Computed values

Crystal; Case; Functional; Remark; Result
amorphous InGaZnO4 (cooled at 3 K/ps); O atom (bonded to 1 Ga and 3 Zn at 1.88 to 2.09 Å), defect-free, quenched sample 8; DFT-r2SCAN; "such values missed their lab check; a learned potential made the glass"; "¹⁷O C_Q 1.92 MHz; asymmetry parameter of the nuclear quadrupole interaction 0.53"
amorphous HfO2 with 6.7 OH per nm²; "reaction Hf(NMe2)4 → HfC8H24N4(H)* (in which the surface's O-H bond parts, with what it took from the surface in brackets; Hf(NMe2)4 = tetrakis(dimethylamido)hafnium) at a full inhibitor layer of trichloro(propyl)silane (bound by Si(nPr)Cl3 + H* → SiC3H7Cl2* + HCl; 2.5 per nm²), less one molecule per cell,, 1.19 nm² cell, gas at 10 Pa"; transition-state theory on ωB97M-V//r2SCAN+rVV10; "not checked against measurements; a product has no bond to the surface, and might desorb; one patch of a glass that a learned potential made; the product can fall back, so it assumes a further step that takes 1 s; with estimated vibrations"; "log10(r_net / s⁻¹) per site at 150 °C, competing reactions neglected -9.1; log10(r_net / s⁻¹) per site at 250 °C, competing reactions neglected -11.4; log10(r_net / s⁻¹) per site at 350 °C, competing reactions neglected -12.9"
second transition state in the aqueous cleavage of the Si-N bond of Si(NHSiH3)3-NH2 (a cluster model of silicon nitride) by water (helped by NH4⁺); "3 further explicit waters, etchant at 1 mol/L, associative path; at this point: Si-N breaks"; B3LYP-D4/C-PCM; -; "Si–N distance to the leaving group 2.482 Å; magnitude of the unstable-mode frequency 107 1/cm"
bare Ru(0001); band of the Hf-Cl stretch of Cl bonded to Hf (one mode per cell) at the reacting site after the step HfCl4 → HfCl3* + Cl*, 1.0 nm² cell; DFT-PBEsol; "not checked against measurements; the product may have lower forms"; IR intensity per cell with the field normal to the surface 21 km/mol
N vacancy in the near-interface region of Si3N4 on polar-face GaN; 1.4 Å into the GaN from interface 1, the Ga face, (0001), of GaN against Si3N4, at a site bonded to 4 Ga; HISS; "one site in one model; a metastable level in HSE06; the same calculation in HSE06 missed its lab check"; "thermodynamic charge transition level ε(+3/+2) referenced to the GaN valence band maximum 0.94 eV; thermodynamic charge transition level ε(+2/+1) referenced to the GaN valence band maximum 0.78 eV"
unsupported (111) nanosheet comprising 4 cationic layers of orthorhombic Pca21-Hf0.5Zr0.5O2; polar axis c, Hf and Zr in alternate planes, 1×2 cell, with 1 × (O²⁻ added on the positive face and O²⁻ taken off on the negative face) per 91 Å² cell; r2SCAN+rVV10; "not checked against measurements; the k-mesh can miss a band edge"; "ionization potential of the positively poled surface 7.02 eV; E_vac − E_VBM at the negative polar surface 6.84 eV; χ (P⁺ surface) 2.80 eV; P− surface electron affinity 2.62 eV; computed energy band gap (counting any surface states) 4.22 eV"
alpha-quartz SiO2; Au_i center, charge 0, spin 1/2, about C1 symmetry, nucleus: O with 2 Si at 1.62 to 1.63 Å, 3.07 Å from the atom with the most spin; DFT-HSE06; this charge is never the stable one; "isotropic hyperfine parameter a for ¹⁷O -13.3 MHz; ¹⁷O anisotropic HFCC A_aniso (A∥ = A_iso + 2A_aniso) -1.30 MHz; nuclear quadrupole coupling constant of ¹⁷O -5.47 MHz; nuclear quadrupole coupling asymmetry η 0.25; Voronoi spin population of the atom 0.016 electrons; s-orbital spin population in the atom's PAW sphere 0.001 electrons"
CH2 surface species on an WSi2(112) slab (tetragonal, Si-terminated); -; rev-vdW-DF2; "this method missed its lab check; the surface itself rearranges"; ΔE_form (ref. CH4(g) and H2(g)) 0.54 eV
N2H4 adsorbed on Mo(321); -; optB88-vdW//rev-vdW-DF2; the same calculation in rev-vdW-DF2 missed its lab check; "adsorption energy E_ads (negative = bound) -1.85 eV; ΔE_form (ref. NH3(g) and H2(g)) 0.03 eV"
N2O(ads) on clean Ti(0001); coverage 0.84 per nm², intact; vdW-DF2; "the same calculation in r2SCAN+rVV10 missed its lab check; at best metastable, as a reacted form is lower in r2SCAN+rVV10"; adsorption energy (negative if bound) -4.26 eV
wurtzite-structure GaN with 8.33% of its cation sites occupied by Y; (0001) film at +3% biaxial strain, one quasi-random Ga44Y4N48 cell; DFT-PBEsol; the same calculation in HSE06 missed its lab check; computed energy band gap (counting any defect levels) 1.48 eV
Si(111) whose top-layer Si atoms each carry one H; "etch step (*Si)2SiF2 + HF(g) + H2O(g) → (*Si)SiF3 + *SiH + H2O(g) (HF breaking the Si-Si back bond, with H2O as the proton's relay; once the site has reacted with 1 HF), 1.15 nm² cell"; transition-state theory on r2SCAN+rVV10; "this method missed its lab check on barriers; a lower path may exist"; "log10 k_ads→TS (s⁻¹) at 25 °C, adsorbed state as reactant -9.7; log10 k_ads→TS (s⁻¹) at 250 °C, adsorbed state as reactant -1.1; log10 k_ads→TS (s⁻¹) at 600 °C, adsorbed state as reactant 3.6"